First-principles data

- orthorhombic potassium tantalum oxide KTaO3 [Ima2], compare: structure: PBEsol against the same structure energy in PBEsol above the lower structure in its try's report 77 meV per atom
- orthorhombic CrBO3 [Pnma], compare: structure: PBEsol against the same structure energy in PBEsol above the lower structure in its try's report 49 meV per atom
- B20 RhSi [P213], compare: structure: PBEsol against the same structure energy in PBEsol above the lower structure in its try's report 2 meV per atom
- cubic cesium lithium scandium bromide Cs2LiScBr6 [Fm-3m], compare: structure: PBEsol against the same structure energy in PBEsol above the lower structure in its try's report 8 meV per atom